Calculated properties

1. NiHfSe<sub>4</sub> (space group P2, monoclinic): r2SCAN+rVV10 theoretical density 7.08 g/cc, E<sub>hull</sub> (compound itself excluded from the hull) 56 meV/atom, cohesion energy 4.62 eV atom⁻¹
2. CaCuSF (space group P4/nmm, tetragonal): r²SCAN shear elastic modulus 41 GPa, tensile modulus 105 GPa
3. Y<sub>5</sub>N<sub>4</sub> (space group P-3m1, trigonal): r²SCAN enthalpy of formation -1.7 eV atom⁻¹
4. Li<sub>2</sub>Hg<sub>2</sub>O<sub>2</sub>(O<sub>2</sub>) (space group P-1, triclinic): r²SCAN bulk modulus B 56 GPa
5. Cs<sub>2</sub>Au<sub>2</sub>CdBi<sub>2</sub> (space group C2/m, monoclinic), start: HSE06: G0W0@HSE06 min. E<sub>g</sub>^dir (G0W0, HSE06 start) 2.46 eV, excess of the smallest direct quasiparticle bandgap over the fundamental one in one-shot GW from HSE06 0.28 eV
6. LaBiPdS<sub>5</sub> (space group P2<sub>1</sub>, monoclinic): r2SCAN+rVV10 net magnetization 0.0 Bohr magnetons per atom
7. Ta4Cr5B8 (space group I4/m), no spin: r²SCAN shear elastic modulus 196 GPa, tensile modulus 482 GPa
8. La<sub>2</sub>PtO<sub>5</sub> (space group C2/c, monoclinic): r²SCAN enthalpy of formation -2.5 eV atom⁻¹
9. LiPbNdIrO<sub>6</sub> (space group Pc, monoclinic): r²SCAN theoretical density 8.74 g/cc, E<sub>hull</sub> (compound itself excluded from the hull) 29 meV/atom
10. Lu<sub>2</sub>VO<sub>5</sub> (space group P2<sub>1</sub>2<sub>1</sub>2<sub>1</sub>, orthorhombic): r2SCAN+U (remark: the magnetic order is undecided) net magnetization 0.1 Bohr magnetons per atom
11. pyrochlore Y2Hf2O7 (space group Fd-3m): r²SCAN bulk modulus B 182 GPa
12. YFeO2(AsO4) (space group P-1): r2SCAN+U+rVV10 net magnetization 0.0 Bohr magnetons per atom
13. ZnGe<sub>2</sub>Sb<sub>2</sub> (space group C2/m, monoclinic): r2SCAN+rVV10 E<sub>hull</sub> (compound itself excluded from the hull) 57 meV/atom, electronic density of states at the Fermi level N(E<sub>F</sub>) 0.05 per eV per atom
14. SnMoO<sub>5</sub> (space group C2/m, monoclinic): r2SCAN+rVV10 net magnetization 0.0 Bohr magnetons per atom
15. ScSi (space group Immm, orthorhombic): r²SCAN volume 19 Å3/atom
16. triclinic WO<sub>3</sub>, (100)-oriented surface: r²SCAN surface energy γ 1.0 J/m^2
17. GaTiAsO6 (space group Pc): r2SCAN+rVV10 calculated band gap E<sub>g</sub> 2.0 eV
18. CuCoAsO<sub>5</sub> (space group P-1, triclinic): r2SCAN+U+rVV10 volume 10 Å3/atom
19. BiMoS<sub>3</sub> (space group P1, triclinic): r2SCAN+rVV10 volume 22 Å3/atom
20. PdCu<sub>4</sub> (space group P4<sub>2</sub>/m, tetragonal): r²SCAN theoretical density 9.80 g/cc, E<sub>hull</sub> (compound itself excluded from the hull) 14 meV/atom, cohesion energy 4.00 eV atom⁻¹, electronic density of states at the Fermi level N(E<sub>F</sub>) 0.30 per eV per atom
21. PdO<sub>2</sub> (space group Pbcn, orthorhombic), spin polarisation off: r²SCAN calculated band gap E<sub>g</sub> 0.3 eV
22. Ba<sub>3</sub>Mn<sub>3</sub>Hg<sub>2</sub>As<sub>3</sub> (space group P4/nmm, tetragonal): r²SCAN bulk modulus B 40 GPa
23. MgCd<sub>2</sub>As<sub>2</sub> (space group P-3m1, trigonal): r2SCAN+rVV10 enthalpy of formation -0.3 eV atom⁻¹
24. Zr<sub>4</sub>PtGa<sub>3</sub> (space group Amm2, orthorhombic): r²SCAN bulk modulus B 130 GPa